Simulation summary

r2SCAN+D3(BJ) gives Sb_S (site 2 of 3) in Ga8Te5S3 in P3m1, #156 (1 of 9 replaced) a substitutional energy of 1.49 eV.
r2SCAN gives Hg6TeSSe4 in Cm an enthalpy of formation of -0.21 eV/atom.
PBEsol predicts that the (100) surface of CaMnRhP2 in I-4m2 (7.9 Å film) (remark: doubtful) has a work function of 3.99 eV.
HSE06 gives the (100) surface of Ta-W-Mo compound Ta3W2Mo2 in P-1, #2 (8.1 Å thick film) a computed energy gap of 0.00 eV.
r2SCAN predicts that Hf_Nb in titanium tantalum niobium carbide (Ti3Ta4NbC4) in P3m1, #156 (1 of 4 replaced) has a substitutional energy of -0.03 eV.
PBEsol gives Ir_Co (next to 9 Co and 3 Ni) in Co-Ni-Cu compound Co3Ni2Cu2 in R3m, #160 (x_Ir = 8.33%) an electronic density of states near the Fermi level (within about 0.4 eV) of 1.039 states/eV per atom, a spin polarization around the Fermi energy of -50.65 %, a net μ_spin per cell of 22.39 μB and a maximum atom-resolved spin moment of 1.734 μB.
r2SCAN gives Cu_Ge (site 2 of 2) in Co2GeSi in R3, #146 (1 of 8 replaced) (remark: doubtful) a unit-cell parameter a of 6.308 Å, a lattice parameter c of 15.74 Å, a mean dopant-site bond length (CN = 13) of 2.595 Å and a volume change per atom of 0.530 %.
mBEEF gives Ru_Ir (site 1 of 2) in strontium iridium phosphide (SrIr2P2) in P3_2, #145 (1 of 18 replaced) a computed largest spacing between adjacent energy levels near the Fermi level of 0.326 eV and a computed energy of the lowest unoccupied state relative to the highest occupied state of 0.000 eV.
r2SCAN gives the (110) surface of Hf-Zr-Cu compound HfZr2Cu in P4/mmm, #123 (11.1 Å thick film) a mean nearest-neighbour distance of 2.813 Å, a slab thickness between the outermost nuclei of 8.924 Å and a shortest interatomic distance of 2.708 Å.
r2SCAN+D3(BJ) gives zirconium molybdenum vanadium sulfide (ZrMo2VS8) in Pmm2, #25 a unit-cell parameter a of 3.255 Å, a b lattice parameter of 12.11 Å and a lattice parameter c of 5.697 Å.
MS2 predicts that Cd_Ga (site 1 of 3) in Ca-Au-In-Ga compound Ca2Au3InGa4 in P-4m2, #115 (x_Cd = 25%) has an electronic density of states near the Fermi level (within about 0.4 eV) of 0.401 states/eV per atom.
PET-MAD-S 1.6 (machine-learned potential) gives a RaZnPF(100) slab in P4/nmm, #129 (8.3 Å thick film) a γ_surf of 0.57 J/m^2.
LDA gives Vac_O[0] (site 2 of 5) in yttrium tantalum niobium oxide (Y6TaNbO14) in C2/m, #12 (pure-element reservoirs, 44-atom supercell) (remark: doubtful: it includes the strain energy of another functional's geometry) a formation enthalpy of 6.00 eV.
PBEsol+D3 predicts that Zn4SnPbGe2As8 in C2, #5 has a volume of 23.7 Å3/atom.
r2SCAN predicts that barium silver bismuth selenide (BaAgBiSe3) in P2_1/m, #11 (remark: doubtful) has a hole effective mass (harmonic mean over directions) of 0.968 m_0.
PBEsol predicts that the (110) surface of Y-Au-Cu-In compound YAuCuIn in F-43m, #216 (9.5 Å thick film) has a work function of 3.80 eV.
HISS+SOC predicts that the (110) surface of Hf-Ti-Zn compound Hf4TiZn5 in P4/mmm, #123 (6.8 Å thick film) (remark: doubtful: the k-mesh, or the interpolation on it, may be too coarse) has a work function of 4.54 eV.
LDA gives a sheet of Bi2SSeI2 in Pm, #6 (N = 2 layers) a me* of 0.23 m_0.
r2SCAN gives the (100) surface of barium vanadium nickel phosphide (BaVNiP2) in I-4m2, #119 (3.9 Å thick film) a CBM depth below vacuum of 3.81 eV.
HSE03 predicts that the (110) surface of strontium niobium oxide (Sr2Nb2O7) in C2/m, #12 (16.9 Å thick film) has an ionisation energy of 7.06 eV.
PET-OMAD-S (machine-learned potential) gives the (100) surface of Mg-In-Bi compound Mg2InBi in Pmmn, #59 (13.3 Å thick film) (remark: doubtful: the cells may differ in a second way, such as a distortion that only some of them made, so their differences needn't come from the stated change) a γ_surf of 0.36 J/m^2.
r2SCAN gives V substituting for Ta in a sheet of TaTe2 (1 in 12) a work function of 5.03 eV.
HSE06+D3(BJ) gives TiRe2S3Se3 in Cm, #8 (remark: doubtful: it includes the strain energy of another functional's geometry) an enthalpy of formation of -0.84 eV/atom.
HSE06 gives Ga_Al in strontium indium aluminum germanide (SrInAlGe2) in P3m1, #156 (1 of 9 replaced) a substitutional energy of 0.19 eV.
r2SCAN+SOC gives zirconium gallium carbide (Zr10Ga6C) in P-31m, #162 an electronic density of states near the Fermi level (within about 0.4 eV) of 0.762 states/eV per atom.
rev-vdW-DF2 gives the (100) surface of Rh2O3 in Pbcn (10.8 Å film) an ionisation energy of 4.90 eV.
HISS predicts that a neutral Cd vacancy (site 5 of 5) in Cd5HgSeTe5 in P3m1 (36-atom cell) has a computed energy of the lowest unoccupied state relative to the highest occupied state of 0.000 eV.
HSEsol gives P_Se (site 3 of 4) in Pt5Se8Te2 in P-3m1, #164 (1 of 24 replaced) an electronic density of states near the Fermi level (within about 0.4 eV) of 0.184 states/eV per atom.
r2SCAN+rVV10+SOC gives the (11-20) surface of barium rhodium antimonide (BaRh2Sb) in R-3m, #166 (9.0 Å thick film) an electronic density of states near the Fermi level (within about 0.2 eV) of 0.457 states/eV per atom.
r2SCAN predicts that Ga substituting for Zn (6-fold site) in Nb6Zn7 in R-3m (1 in 28) has an electronic density of states near the Fermi level (within about 0.4 eV) of 0.574 states/eV per atom.
r2SCAN predicts that W_Mo (8-fold site) in V-Mo-Co compound V4Mo3Co in P4/mmm, #123 (1 of 12 replaced) has a substitutional energy of 0.10 eV.
HSE06 predicts that rhenium iron phosphide (ReFeP) in Pnma, #62 (remark: doubtful: it includes the strain energy of another functional's geometry) has an enthalpy of formation of -0.08 eV/atom.